We ran r2SCAN on monoclinic Sc2HfTiP4 [P2/m, monoclinic] and found that its ⟨ε2^inter⟩ (800–2500 nm) is 13.

We ran r2SCAN on rhombohedral SrIr3Si7 [R-3c, rhombohedral] and found that its ⟨ε2^inter⟩ (800–2500 nm) is 15.

We ran r2SCAN on monoclinic La2RhCuAu [P21/m, monoclinic] and found that its ⟨ε2^inter⟩ (800–2500 nm) is 38.

When tetragonal HfCoRu2C [P4/mmm, tetragonal] is calculated with r2SCAN, the ⟨ε2^inter⟩ (800–2500 nm) is 18.

When trigonal Zr8O2N [P-3m1, trigonal] is calculated with r2SCAN, the ⟨ε2^inter⟩ (800–2500 nm) is 30.

When rhombohedral Ca3RhZn8 [R3m, rhombohedral] is calculated with r2SCAN, the ⟨ε2^inter⟩ (800–2500 nm) is 55.

When tetragonal Ta4MoCr [P4/mmm, tetragonal] is calculated with r2SCAN, the ⟨ε2^inter⟩ (800–2500 nm) is 34.

We ran r2SCAN on monoclinic MoPdPt4 [C2/m, monoclinic] and found that its ⟨ε2^inter⟩ (800–2500 nm) is 71.

When Y4Ir2InGe4 [C2/m] is calculated with r2SCAN, the ⟨ε2^inter⟩ (800–2500 nm) is 25.

When tetragonal LaFeGeN [P4/nmm, tetragonal] is calculated with r2SCAN, the ⟨ε2^inter⟩ (800–2500 nm) is 8.5.

When Mn2CoZn [P4mm] is calculated with r2SCAN, the ⟨ε2^inter⟩ (800–2500 nm) is 21.

We ran r2SCAN+rVV10 on monoclinic La3BiNTe [P21/m, monoclinic] and found that its ⟨ε2^inter⟩ (800–2500 nm) is 5.7.

We ran r2SCAN on cubic MgPdSn [F-43m, cubic] and found that its ⟨ε2^inter⟩ (800–2500 nm) is 20.

We ran r2SCAN on orthorhombic Co3Ir [Pmmn, orthorhombic] and found that its ⟨ε2^inter⟩ (800–2500 nm) is 38.

When Ti2PTe2 [R-3m] is calculated with r2SCAN+rVV10, the ⟨ε2^inter⟩ (800–2500 nm) is 11.

We ran r2SCAN on monoclinic MgPd8Zn2 [C2/m, monoclinic] and found that its ⟨ε2^inter⟩ (800–2500 nm) is 45.